Formula & Symmetry & Theory & Density of states within about 0.4 eV of the Fermi level [states/eV per atom] \\
\hline
monoclinic CaPdZn₂Ge & C2 & BLYP & 0.459 \\